{"formula": "hexagonal GaN", "case": "Ge_{N}, charge +2, spin 3/2, about C3v symmetry, nucleus: N with 4 Ga at 1.90 to 1.97 Å, 3.2 Å from the atom with the most spin, mean of 3 alike", "xc": "HSE06", "¹⁴N isotropic hyperfine coupling constant [MHz]": 3.67, "dipolar hyperfine coupling T of ¹⁴N (A∥ = A_iso + 2T) [MHz]": 1.60, "¹⁴N nuclear quadrupole coupling constant [MHz]": 0.56, "η_Q": 0.54, "net spin within the atom's Voronoi cell [electrons]": 0.088, "s-orbital spin population in the atom's PAW sphere [electrons]": 0.005}
{"formula": "baddeleyite (ZrO2)", "case": "C_{i}, global-minimum configuration found for each charge state", "xc": "r²SCAN", "remark": "not checked against measurements", "lowest principal value of the elastic dipole tensor for q = +4, E_F = E_VBM (positive = expansive) [eV]": 10.0, "intermediate principal double-force moment of the defect (elastic dipole, positive = expansive), charge +4, Fermi level at the top of the valence band [eV]": 12.8, "maximum eigenvalue of the elastic dipole tensor P_ij for q = +4 and E_F = E_VBM (positive = expansive) [eV]": 25.4}
{"formula": "pristine am-InGaZnO4 surface", "case": "F atom (bonded to Zn and In of the surface) of reacted NF3 (split into NO (with O from the slab, on O), F (on In and Zn) and 2 × F (on Ga)), surface concentration Γ = 0.86 nm⁻²", "xc": "r²SCAN+rVV10", "remark": "one small patch, and a learned potential made the glass; other products may be lower", "F–Zn bond length to the surface [Å]": 2.03, "F–In bond length to the surface [Å]": 2.07, "z − z(top heavy atom of the adsorbate-free surface) [Å]": 0.0}
{"formula": "an isolated pair of neutral Li and Zr atoms", "case": "lowest electronic state found, classical scattering by the repulsive part of the potential, Zr striking Li at rest, by laboratory energy", "xc": "scalar-relativistic r²SCAN", "remark": "not checked against measurements", "cross-section for nuclear stopping at an energy of 1414 eV [eV Å²]": 381, "cross-section for nuclear stopping at an energy of 4243 eV [eV Å²]": 576, "cross-section for nuclear stopping at an energy of 14145 eV [eV Å²]": 806, "cross-section for nuclear stopping at an energy of 42434 eV [eV Å²]": 889}
{"formula": "bare Mo(110) surface", "case": "reaction [C5H14NSi]* + Hf(NMe2)4 → NMe2* + [C5H14NSi]Hf(NMe2)3* (Hf(NMe2)4 = tetrakis(dimethylamido)hafnium) at a full inhibitor layer of (dimethylamino)trimethylsilane (bound by SiMe3(NMe2) → SiC5H14N* + ½ H2; 2.0 per nm²), 1.54 nm² periodic slab model", "xc": "rev-vdW-DF2//r²SCAN+rVV10", "remark": "not checked against measurements", "TS energy relative to separated reactants [eV]": 2.04, "energy barrier with respect to the adsorbed state [eV]": 2.54, "reaction energy from the separated reactants to the adsorbed products [eV]": 0.03}
{"formula": "gaseous Ti(N(CH3)2)3(NH2)", "xc": "ωB97X-D3(BJ)", "permanent electric dipole moment (μ) [D]": 0.42}
{"formula": "free-standing wurtzite (P6_3mc) AlN(11-20) slab with 10 cation layers", "case": "bare slab, in-plane cell relaxed, areas from the unrelaxed cell", "xc": "r²SCAN+rVV10", "remark": "this method missed its lab check", "relative change in interlayer spacing from the bulk value for cation layers 1 and 2 (layer 1 at the surface, mean of the two faces) [%]": -15.4, "relative change in interlayer spacing from the bulk value for cation layers 2 and 3 (layer 1 at the surface, mean of the two faces) [%]": 3.8, "relative change in interlayer spacing from the bulk value for cation layers 3 and 4 (layer 1 at the surface, mean of the two faces) [%]": -1.1, "relative change in interlayer spacing from the bulk value for cation layers 4 and 5 (layer 1 at the surface, mean of the two faces) [%]": 0.2, "relative change in interlayer spacing from the bulk value for cation layers 5 and 6 (layer 1 at the surface, mean of the two faces) [%]": -0.4}
{"formula": "bare W(110) surface", "case": "reaction MoO2(acac)2 → MoO2(acac)* + acac* (MoO2(acac)2 = bis(acetylacetonato)dioxomolybdenum), 1.48 nm² periodic slab model", "xc": "rev-vdW-DF2//r²SCAN+rVV10", "remark": "not checked against measurements; other bonds change too", "annealed-surface reaction energy, separated reactants to adsorbed products [eV]": -5.64}